{"formula": "Al2 C2 Hf3 Nb1", "sg": "No. 156", "xc": "HISS", "calculated band gap [eV]": 0.0}
{"formula": "Zr3Pt2PdAlIn2", "sg": "Amm2", "xc": "HSE06", "calculated band gap [eV]": 0.0}